Relaxed structures from a DFT study of the solute Bi on the (111) surface of Cu (Fm-3m); unreconstructed, with the A step (close-packed, with a square microfacet), on the vicinal (557) surface with terraces 12.4 Å wide, one Bi per 7.6 Å of step

They can include metastable forms, forms that only their symmetry keeps from distorting, and reference structures, such as a clean host or a free molecule. Many lattices were held, and may come from another functional.

A slab (1 Bi and 83 Cu atoms), relaxed in PBEsol with the first 42 atoms held:
84
Lattice="7.5721 0 0 3.786 12.5568 0 0 0 23.7" pbc="T T F"
Cu 3.155 8.561 5.507
Cu 5.679 8.561 5.507
Cu 8.203 8.561 5.507
Cu 4.417 10.718 5.866
Cu 6.941 10.718 5.866
Cu 9.465 10.718 5.866
Cu 1.893 0.317 6.224
Cu 4.417 0.317 6.224
Cu 6.941 0.317 6.224
Cu 3.155 2.473 6.583
Cu 5.679 2.473 6.583
Cu 8.203 2.473 6.583
Cu 1.893 4.63 6.942
Cu 4.417 4.63 6.942
Cu 6.941 4.63 6.942
Cu 3.155 6.786 7.301
Cu 5.679 6.786 7.301
Cu 8.203 6.786 7.301
Cu 4.417 8.942 7.659
Cu 6.941 8.942 7.659
Cu 9.465 8.942 7.659
Cu 5.679 11.098 8.018
Cu 8.203 11.098 8.018
Cu 10.727 11.098 8.018
Cu 0.631 0.698 8.377
Cu 3.155 0.698 8.377
Cu 5.679 0.698 8.377
Cu 1.893 2.854 8.736
Cu 4.417 2.854 8.736
Cu 6.941 2.854 8.736
Cu 3.155 5.01 9.094
Cu 5.679 5.01 9.094
Cu 8.203 5.01 9.094
Cu 4.417 7.166 9.453
Cu 6.941 7.166 9.453
Cu 9.465 7.166 9.453
Cu 3.155 9.322 9.812
Cu 5.679 9.322 9.812
Cu 8.203 9.322 9.812
Cu 4.417 11.479 10.171
Cu 6.941 11.479 10.171
Cu 9.465 11.479 10.171
Cu 1.896 1.076 10.507
Cu 4.414 1.076 10.507
Cu 6.941 1.067 10.516
Cu 3.155 3.237 10.867
Cu 5.68 3.234 10.864
Cu 8.202 3.234 10.864
Cu 1.892 5.399 11.237
Cu 4.418 5.399 11.237
Cu 6.941 5.398 11.23
Cu 3.155 7.544 11.599
Cu 5.677 7.543 11.599
Cu 8.205 7.543 11.599
Cu 6.941 9.704 11.943
Cu 4.4 9.709 11.966
Cu 9.482 9.709 11.966
Cu 10.727 11.833 12.325
Cu 5.678 11.859 12.296
Cu 8.204 11.859 12.296
Cu 0.63 1.462 12.64
Cu 3.155 1.467 12.642
Cu 5.68 1.462 12.64
Cu 1.892 3.647 12.987
Cu 4.418 3.647 12.987
Cu 6.941 3.648 12.985
Cu 3.155 5.796 13.421
Cu 5.684 5.801 13.422
Cu 8.198 5.801 13.422
Cu 4.437 7.919 13.721
Cu 6.941 7.946 13.719
Cu 9.446 7.919 13.721
Cu 5.712 10.101 14.078
Cu 8.17 10.101 14.078
Cu 4.437 12.28 14.429
Cu 6.941 12.258 14.417
Cu 9.445 12.28 14.429
Cu 1.895 1.828 14.77
Cu 4.415 1.828 14.77
Cu 6.941 1.832 14.764
Cu 3.155 3.925 15.048
Cu 5.679 3.932 15.047
Cu 8.204 3.932 15.047
Bi 3.155 9.943 15.009

A slab (1 Bi and 83 Cu atoms), relaxed in PBEsol with the first 42 atoms held:
84
Lattice="7.5721 0 0 3.786 12.5568 0 0 0 23.7" pbc="T T F"
Cu 3.155 8.561 5.507
Cu 5.679 8.561 5.507
Cu 8.203 8.561 5.507
Cu 4.417 10.718 5.866
Cu 6.941 10.718 5.866
Cu 9.465 10.718 5.866
Cu 1.893 0.317 6.224
Cu 4.417 0.317 6.224
Cu 6.941 0.317 6.224
Cu 3.155 2.473 6.583
Cu 5.679 2.473 6.583
Cu 8.203 2.473 6.583
Cu 1.893 4.63 6.942
Cu 4.417 4.63 6.942
Cu 6.941 4.63 6.942
Cu 3.155 6.786 7.301
Cu 5.679 6.786 7.301
Cu 8.203 6.786 7.301
Cu 4.417 8.942 7.659
Cu 6.941 8.942 7.659
Cu 9.465 8.942 7.659
Cu 5.679 11.098 8.018
Cu 8.203 11.098 8.018
Cu 10.727 11.098 8.018
Cu 0.631 0.698 8.377
Cu 3.155 0.698 8.377
Cu 5.679 0.698 8.377
Cu 1.893 2.854 8.736
Cu 4.417 2.854 8.736
Cu 6.941 2.854 8.736
Cu 3.155 5.01 9.094
Cu 5.679 5.01 9.094
Cu 8.203 5.01 9.094
Cu 4.417 7.166 9.453
Cu 6.941 7.166 9.453
Cu 9.465 7.166 9.453
Cu 3.155 9.322 9.812
Cu 5.679 9.322 9.812
Cu 8.203 9.322 9.812
Cu 4.417 11.479 10.171
Cu 6.941 11.479 10.171
Cu 9.465 11.479 10.171
Cu 1.892 1.082 10.51
Cu 4.417 1.089 10.504
Cu 6.942 1.082 10.51
Cu 8.203 3.241 10.876
Cu 3.15 3.25 10.88
Cu 5.684 3.25 10.88
Cu 1.879 5.403 11.269
Cu 4.417 5.404 11.257
Cu 6.955 5.403 11.269
Cu 3.154 7.539 11.592
Cu 5.68 7.539 11.592
Cu 8.203 7.538 11.598
Cu 4.417 9.706 11.947
Cu 6.941 9.718 11.935
Cu 9.465 9.718 11.935
Cu 5.678 11.878 12.299
Cu 8.203 11.878 12.289
Cu 10.728 11.878 12.299
Cu 3.159 1.477 12.64
Cu 5.675 1.477 12.64
Cu 0.631 1.475 12.656
Cu 1.869 3.653 13.025
Cu 4.417 3.654 13.012
Cu 6.965 3.653 13.025
Cu 3.156 5.803 13.444
Cu 5.678 5.803 13.444
Cu 4.417 7.961 13.717
Cu 6.896 8.018 13.696
Cu 9.51 8.018 13.696
Cu 3.162 10.098 14.076
Cu 5.672 10.098 14.076
Cu 8.203 10.087 14.065
Cu 4.417 12.177 14.43
Cu 6.958 12.176 14.422
Cu 9.448 12.176 14.422
Bi 8.203 5.996 14.724
Cu 1.93 1.662 14.77
Cu 6.904 1.662 14.77
Cu 4.417 1.753 14.773
Cu 3.145 3.834 15.074
Cu 5.689 3.834 15.074
Cu 8.203 3.547 15.246

A slab (1 Bi and 83 Cu atoms), relaxed in PBEsol with the first 42 atoms held:
84
Lattice="7.5721 0 0 3.786 12.5568 0 0 0 23.7" pbc="T T F"
Cu 3.155 8.561 5.507
Cu 5.679 8.561 5.507
Cu 8.203 8.561 5.507
Cu 4.417 10.718 5.866
Cu 6.941 10.718 5.866
Cu 9.465 10.718 5.866
Cu 1.893 0.317 6.224
Cu 4.417 0.317 6.224
Cu 6.941 0.317 6.224
Cu 3.155 2.473 6.583
Cu 5.679 2.473 6.583
Cu 8.203 2.473 6.583
Cu 1.893 4.63 6.942
Cu 4.417 4.63 6.942
Cu 6.941 4.63 6.942
Cu 3.155 6.786 7.301
Cu 5.679 6.786 7.301
Cu 8.203 6.786 7.301
Cu 4.417 8.942 7.659
Cu 6.941 8.942 7.659
Cu 9.465 8.942 7.659
Cu 5.679 11.098 8.018
Cu 8.203 11.098 8.018
Cu 10.727 11.098 8.018
Cu 0.631 0.698 8.377
Cu 3.155 0.698 8.377
Cu 5.679 0.698 8.377
Cu 1.893 2.854 8.736
Cu 4.417 2.854 8.736
Cu 6.941 2.854 8.736
Cu 3.155 5.01 9.094
Cu 5.679 5.01 9.094
Cu 8.203 5.01 9.094
Cu 4.417 7.166 9.453
Cu 6.941 7.166 9.453
Cu 9.465 7.166 9.453
Cu 3.155 9.322 9.812
Cu 5.679 9.322 9.812
Cu 8.203 9.322 9.812
Cu 4.417 11.479 10.171
Cu 6.941 11.479 10.171
Cu 9.465 11.479 10.171
Cu 1.891 1.08 10.509
Cu 4.417 1.078 10.508
Cu 6.943 1.08 10.509
Cu 3.147 3.238 10.868
Cu 5.687 3.238 10.868
Cu 8.203 3.238 10.857
Cu 1.893 5.401 11.241
Cu 4.417 5.398 11.238
Cu 6.941 5.401 11.241
Cu 3.154 7.541 11.608
Cu 5.68 7.541 11.608
Cu 8.203 7.542 11.61
Cu 4.417 9.705 11.953
Cu 6.939 9.708 11.951
Cu 9.467 9.708 11.951
Cu 5.677 11.869 12.302
Cu 8.203 11.865 12.299
Cu 10.729 11.869 12.302
Cu 0.631 1.477 12.647
Cu 3.149 1.469 12.639
Cu 5.685 1.469 12.639
Cu 4.417 3.639 12.969
Cu 1.873 3.653 12.996
Cu 6.961 3.653 12.996
Cu 3.163 5.805 13.431
Cu 5.671 5.805 13.431
Cu 8.203 5.819 13.437
Cu 4.417 7.955 13.736
Cu 6.939 7.954 13.732
Cu 9.467 7.954 13.732
Cu 3.155 10.085 14.083
Cu 5.679 10.085 14.083
Cu 8.203 10.088 14.08
Cu 4.417 12.214 14.421
Cu 6.937 12.217 14.421
Cu 9.469 12.217 14.421
Cu 4.417 1.771 14.745
Cu 1.892 1.784 14.768
Cu 6.942 1.784 14.768
Cu 3.21 3.894 15.043
Cu 5.624 3.894 15.043
Bi 8.203 4.119 15.619

A slab (1 Bi and 84 Cu atoms), relaxed in PBEsol with the first 42 atoms held:
85
Lattice="7.5721 0 0 3.786 12.5568 0 0 0 23.7" pbc="T T F"
Cu 3.155 8.561 5.507
Cu 5.679 8.561 5.507
Cu 8.203 8.561 5.507
Cu 4.417 10.718 5.866
Cu 6.941 10.718 5.866
Cu 9.465 10.718 5.866
Cu 1.893 0.317 6.224
Cu 4.417 0.317 6.224
Cu 6.941 0.317 6.224
Cu 3.155 2.473 6.583
Cu 5.679 2.473 6.583
Cu 8.203 2.473 6.583
Cu 1.893 4.63 6.942
Cu 4.417 4.63 6.942
Cu 6.941 4.63 6.942
Cu 3.155 6.786 7.301
Cu 5.679 6.786 7.301
Cu 8.203 6.786 7.301
Cu 4.417 8.942 7.659
Cu 6.941 8.942 7.659
Cu 9.465 8.942 7.659
Cu 5.679 11.098 8.018
Cu 8.203 11.098 8.018
Cu 10.727 11.098 8.018
Cu 0.631 0.698 8.377
Cu 3.155 0.698 8.377
Cu 5.679 0.698 8.377
Cu 1.893 2.854 8.736
Cu 4.417 2.854 8.736
Cu 6.941 2.854 8.736
Cu 3.155 5.01 9.094
Cu 5.679 5.01 9.094
Cu 8.203 5.01 9.094
Cu 4.417 7.166 9.453
Cu 6.941 7.166 9.453
Cu 9.465 7.166 9.453
Cu 3.155 9.322 9.812
Cu 5.679 9.322 9.812
Cu 8.203 9.322 9.812
Cu 4.417 11.479 10.171
Cu 6.941 11.479 10.171
Cu 9.465 11.479 10.171
Cu 1.891 1.08 10.512
Cu 4.419 1.08 10.512
Cu 6.941 1.077 10.512
Cu 3.155 3.236 10.86
Cu 5.681 3.243 10.866
Cu 8.202 3.243 10.866
Cu 1.892 5.401 11.239
Cu 4.418 5.401 11.239
Cu 6.941 5.404 11.243
Cu 3.155 7.541 11.624
Cu 5.682 7.55 11.6
Cu 8.2 7.55 11.6
Cu 4.419 9.7 11.958
Cu 6.941 9.699 11.96
Cu 9.463 9.7 11.958
Cu 5.677 11.867 12.302
Cu 8.205 11.867 12.302
Cu 10.727 11.866 12.302
Cu 0.629 1.472 12.648
Cu 3.155 1.463 12.64
Cu 5.681 1.472 12.648
Cu 1.892 3.637 12.988
Cu 4.418 3.637 12.988
Cu 6.941 3.644 12.99
Cu 3.155 5.801 13.425
Cu 5.635 5.812 13.406
Cu 8.247 5.812 13.406
Cu 4.415 7.965 13.756
Cu 6.941 7.979 13.769
Cu 9.467 7.965 13.756
Cu 3.155 10.103 14.084
Cu 5.677 10.106 14.086
Cu 8.205 10.106 14.086
Cu 4.418 12.229 14.43
Cu 6.941 12.231 14.428
Cu 9.464 12.229 14.43
Cu 1.889 1.801 14.763
Cu 4.421 1.801 14.763
Cu 6.941 1.8 14.766
Cu 3.155 3.905 15.05
Cu 5.663 3.915 15.092
Cu 8.22 3.915 15.092
Bi 6.941 6.184 15.778

A slab (1 Bi and 84 Cu atoms), relaxed in PBEsol with the first 42 atoms held:
85
Lattice="7.5721 0 0 3.786 12.5568 0 0 0 23.7" pbc="T T F"
Cu 3.155 8.561 5.507
Cu 5.679 8.561 5.507
Cu 8.203 8.561 5.507
Cu 4.417 10.718 5.866
Cu 6.941 10.718 5.866
Cu 9.465 10.718 5.866
Cu 1.893 0.317 6.224
Cu 4.417 0.317 6.224
Cu 6.941 0.317 6.224
Cu 3.155 2.473 6.583
Cu 5.679 2.473 6.583
Cu 8.203 2.473 6.583
Cu 1.893 4.63 6.942
Cu 4.417 4.63 6.942
Cu 6.941 4.63 6.942
Cu 3.155 6.786 7.301
Cu 5.679 6.786 7.301
Cu 8.203 6.786 7.301
Cu 4.417 8.942 7.659
Cu 6.941 8.942 7.659
Cu 9.465 8.942 7.659
Cu 5.679 11.098 8.018
Cu 8.203 11.098 8.018
Cu 10.727 11.098 8.018
Cu 0.631 0.698 8.377
Cu 3.155 0.698 8.377
Cu 5.679 0.698 8.377
Cu 1.893 2.854 8.736
Cu 4.417 2.854 8.736
Cu 6.941 2.854 8.736
Cu 3.155 5.01 9.094
Cu 5.679 5.01 9.094
Cu 8.203 5.01 9.094
Cu 4.417 7.166 9.453
Cu 6.941 7.166 9.453
Cu 9.465 7.166 9.453
Cu 3.155 9.322 9.812
Cu 5.679 9.322 9.812
Cu 8.203 9.322 9.812
Cu 4.417 11.479 10.171
Cu 6.941 11.479 10.171
Cu 9.465 11.479 10.171
Cu 1.894 1.08 10.507
Cu 4.417 1.073 10.517
Cu 6.94 1.08 10.507
Cu 3.155 3.234 10.868
Cu 5.679 3.234 10.868
Cu 8.203 3.245 10.861
Cu 1.897 5.403 11.24
Cu 4.417 5.405 11.239
Cu 6.937 5.403 11.24
Cu 8.203 7.54 11.61
Cu 3.162 7.551 11.625
Cu 5.672 7.551 11.625
Cu 4.417 9.711 11.941
Cu 6.946 9.703 11.939
Cu 9.46 9.703 11.939
Cu 5.677 11.865 12.296
Cu 8.203 11.855 12.335
Cu 10.729 11.865 12.296
Cu 0.631 1.473 12.635
Cu 3.152 1.451 12.658
Cu 5.682 1.451 12.658
Cu 1.895 3.648 12.988
Cu 4.417 3.644 12.984
Cu 6.939 3.648 12.988
Cu 3.16 5.811 13.435
Cu 5.674 5.811 13.435
Cu 8.203 5.8 13.427
Cu 6.951 7.933 13.739
Cu 9.455 7.933 13.739
Cu 4.417 7.964 13.794
Cu 3.093 10.062 14.057
Cu 5.741 10.062 14.057
Cu 8.203 10.078 14.094
Cu 4.417 12.303 14.427
Cu 6.932 12.217 14.478
Cu 9.474 12.217 14.478
Cu 1.9 1.825 14.777
Cu 4.417 1.797 14.775
Cu 6.935 1.825 14.777
Cu 3.161 3.916 15.046
Cu 5.673 3.916 15.046
Cu 8.203 3.923 15.049
Bi 4.417 10.449 16.249

A slab (1 Bi and 84 Cu atoms), relaxed in PBEsol with the first 42 atoms held:
85
Lattice="7.5721 0 0 3.786 12.5568 0 0 0 23.7" pbc="T T F"
Cu 3.155 8.561 5.507
Cu 5.679 8.561 5.507
Cu 8.203 8.561 5.507
Cu 4.417 10.718 5.866
Cu 6.941 10.718 5.866
Cu 9.465 10.718 5.866
Cu 1.893 0.317 6.224
Cu 4.417 0.317 6.224
Cu 6.941 0.317 6.224
Cu 3.155 2.473 6.583
Cu 5.679 2.473 6.583
Cu 8.203 2.473 6.583
Cu 1.893 4.63 6.942
Cu 4.417 4.63 6.942
Cu 6.941 4.63 6.942
Cu 3.155 6.786 7.301
Cu 5.679 6.786 7.301
Cu 8.203 6.786 7.301
Cu 4.417 8.942 7.659
Cu 6.941 8.942 7.659
Cu 9.465 8.942 7.659
Cu 5.679 11.098 8.018
Cu 8.203 11.098 8.018
Cu 10.727 11.098 8.018
Cu 0.631 0.698 8.377
Cu 3.155 0.698 8.377
Cu 5.679 0.698 8.377
Cu 1.893 2.854 8.736
Cu 4.417 2.854 8.736
Cu 6.941 2.854 8.736
Cu 3.155 5.01 9.094
Cu 5.679 5.01 9.094
Cu 8.203 5.01 9.094
Cu 4.417 7.166 9.453
Cu 6.941 7.166 9.453
Cu 9.465 7.166 9.453
Cu 3.155 9.322 9.812
Cu 5.679 9.322 9.812
Cu 8.203 9.322 9.812
Cu 4.417 11.479 10.171
Cu 6.941 11.479 10.171
Cu 9.465 11.479 10.171
Cu 1.893 1.071 10.514
Cu 4.417 1.082 10.507
Cu 6.941 1.082 10.507
Cu 3.155 3.237 10.867
Cu 5.679 3.233 10.871
Cu 8.203 3.237 10.867
Cu 1.893 5.407 11.249
Cu 4.419 5.403 11.242
Cu 6.939 5.403 11.242
Cu 3.159 7.543 11.601
Cu 5.679 7.546 11.644
Cu 8.199 7.543 11.601
Cu 4.421 9.701 11.944
Cu 6.937 9.701 11.944
Cu 9.465 9.707 11.934
Cu 5.679 11.854 12.313
Cu 8.202 11.867 12.296
Cu 10.728 11.867 12.296
Cu 0.63 1.463 12.647
Cu 3.156 1.463 12.647
Cu 5.679 1.449 12.658
Cu 1.893 3.643 12.988
Cu 4.419 3.645 12.987
Cu 6.939 3.645 12.987
Cu 3.163 5.795 13.434
Cu 5.679 5.808 13.443
Cu 8.195 5.795 13.434
Cu 9.465 7.905 13.709
Cu 4.412 7.955 13.783
Cu 6.947 7.955 13.783
Cu 3.213 10.128 14.067
Cu 5.679 10.101 14.09
Cu 8.145 10.128 14.067
Cu 4.424 12.247 14.437
Cu 6.934 12.247 14.437
Cu 9.465 12.212 14.473
Cu 1.893 1.807 14.775
Cu 4.42 1.797 14.776
Cu 6.938 1.797 14.776
Cu 3.158 3.902 15.046
Cu 5.679 3.905 15.047
Cu 8.2 3.902 15.046
Bi 9.465 9.083 16.03
